Simulation summary

Q: What does GAM give for the Pt-Pd-Al compound Pt₄Pd₃Al in Fmmm?
A: The density of states N(E) averaged over approximately EF ± 0.4 eV is 1.005 states/eV per atom.

Task: estimate the DFT (PBEsol) result for a Cd_Ag center (4-fold site) in Ba₂PdAg₃Sb₄ (barium palladium silver antimonide) in P4̄m2 (1 out of 12).
Answer: density of states N(E) averaged over approximately EF ± 0.4 eV 0.391 states/eV per atom

Task: estimate the BEEF-vdW result for RhPt2ZnO6 in Cmmm.
Answer: density of states N(E) averaged over approximately EF ± 0.4 eV 0.276 states/eV per atom and spin polarization around the Fermi energy -28.44 %

Task: estimate the r2SCAN+SOC result for the Ta-W-Au compound Ta₅WAu₂ in P4̄m2.
Answer: density of states N(E) averaged over approximately EF ± 0.4 eV 1.018 states/eV per atom

Q: What does r2SCAN meta-GGA give for a Sb_Si center in CoNi₃Si₈ (cobalt nickel silicide) in Fmmm (1 out of 16)?
A: The density of states N(E) averaged over approximately EF ± 0.4 eV is 0.224 states/eV per atom.

Q: What does DFT-LDA give for a Hᵢ⁰ center in Mg-Zn-Sn compound Mg₃Zn₈Sn in P3m1 (supercell of 36 atoms)?
A: The density of states N(E) averaged over approximately EF ± 0.4 eV is 0.271 states/eV per atom.

Q: What does rMS-RPBEl give for the W-Mo-Ru-Rh compound WMoRuRh in Pmmm?
A: The density of states N(E) averaged over approximately EF ± 0.4 eV is 0.764 states/eV per atom.

Task: estimate the DFT (PBEsol) result for NiHfP₂ (nickel hafnium phosphide) in P4/nmm (remark: doubtful: the average over energy may be far from the value at the Fermi level itself, and can even change the other way).
Answer: density of states N(E) averaged over approximately EF ± 0.4 eV 0.498 states/eV per atom

Q: What does HSE06 hybrid DFT give for CaRh₂Si₂ (calcium rhodium silicide) in I4/mmm?
A: The density of states N(E) averaged over approximately EF ± 0.4 eV is 0.249 states/eV per atom.

Q: What does DFT-LDA give for a v_Cs⁰ center in CsCu₄Se₃ (cesium copper selenide) in P4/mmm (supercell of 32 atoms)?
A: The density of states N(E) averaged over approximately EF ± 0.4 eV is 0.544 states/eV per atom.

Task: estimate the DFT (PBEsol) result for the Zr-Nb-Mo-Ga compound Zr₈NbMoGa₆ in I4̄2m.
Answer: density of states N(E) averaged over approximately EF ± 0.4 eV 0.930 states/eV per atom, Voigt–Reuss–Hill shear modulus 53.58 GPa, aggregate Young's modulus Y (VRH) 141.7 GPa, max. Γ phonon freq. (computed cell) 242.3 1/cm, formation energy referenced to the I4/mcm phases of Zr₄NbGa₃ and Zr₄MoGa₃ -2.977 meV atom⁻¹ and νH 0.322

Q: What does DFT (PBEsol) give for CaAg₄P₂ (calcium silver phosphide) in Cmmm?
A: The density of states N(E) averaged over approximately EF ± 0.4 eV is 0.253 states/eV per atom.

Task: estimate the r2SCAN+SOC result for Nb₅Si₃ (pentaniobium trisilicide) in Fmmm.
Answer: density of states N(E) averaged over approximately EF ± 0.4 eV 0.385 states/eV per atom

Q: What does DFT (PBEsol) give for PbFe₂SnO₆ (lead iron tin oxide) in Pmn2₁ (remark: not the ground state)?
A: The density of states N(E) averaged over approximately EF ± 0.4 eV is 0.568 states/eV per atom, the spin polarization around the Fermi energy is -54.08 % and the maximum spin magnetic moment on a single atom is 2.942 μB.

Q: What does r2SCAN meta-GGA give for Mg₁₅Si (magnesium silicide) in P6̄m2?
A: The density of states N(E) averaged over approximately EF ± 0.4 eV is 0.367 states/eV per atom.

Task: estimate the HSE06 hybrid DFT result for a Sr_Ca center in ordered Ba₀.₅Ca₀.₅ in R3̄m (1 out of 16).
Answer: density of states N(E) averaged over approximately EF ± 0.4 eV 1.195 states/eV per atom

Q: What does HSE06 hybrid DFT give for a Ge_Ga center (site 2 of 2) in Sc-Ga compound Sc₅Ga₃ in C2/m (1 out of 12) (remark: doubtful)?
A: The density of states N(E) averaged over approximately EF ± 0.4 eV is 0.514 states/eV per atom.

Task: estimate the r2SCAN meta-GGA result for a Li_Mg center in Mg-Pd-Zn compound Mg₂Pd₈Zn in Cmmm (1 out of 6).
Answer: density of states N(E) averaged over approximately EF ± 0.4 eV 0.701 states/eV per atom

Q: What does HSE06 hybrid DFT give for a Mn_Sc center in rocksalt scandium monosulfide (1 out of 16)?
A: The density of states N(E) averaged over approximately EF ± 0.4 eV is 0.417 states/eV per atom, the spin polarization around the Fermi energy is -4.33 %, the total spin magnetic moment of the cell is 4.56 μB and the maximum spin magnetic moment on a single atom is 4.460 μB.

Task: estimate the r2SCAN+SOC result for an In_Zn center in Au-Cu-Zn compound AuCu₂Zn in P4/mmm (1 out of 8).
Answer: density of states N(E) averaged over approximately EF ± 0.4 eV 0.296 states/eV per atom

Task: estimate the HSE06 hybrid DFT result for a Hf_Zr center in Zr-Co compound Zr₂Co in I4/mcm (1 out of 16).
Answer: density of states N(E) averaged over approximately EF ± 0.4 eV 0.721 states/eV per atom

Task: estimate the DFT (PBEsol) result for an Au_Ni center (site 2 of 4) in Ir-Ni-Cu-Al compound IrNi₂CuAl₄ in Pmm2 (12.5% Au-doped).
Answer: density of states N(E) averaged over approximately EF ± 0.4 eV 0.318 states/eV per atom

Q: What does r2SCAN+SOC give for a neutral Ge vacancy in Pt2Cu5Ge in Pbam (32-atom cell)?
A: The density of states N(E) averaged over approximately EF ± 0.4 eV is 0.295 states/eV per atom.

Q: What does DFT (PBEsol) give for the Ir-Ag-Zn compound IrAg₂Zn₈ in Immm?
A: The density of states N(E) averaged over approximately EF ± 0.4 eV is 0.256 states/eV per atom, the Voigt–Reuss–Hill shear modulus is 33.14 GPa, the aggregate Young's modulus Y (VRH) is 90.86 GPa, the νH is 0.371, the longitudinal wave speed cL in a polycrystal is 4.098 km s⁻¹ and the transverse elastic wave velocity in the polycrystal is 1.856 km s⁻¹.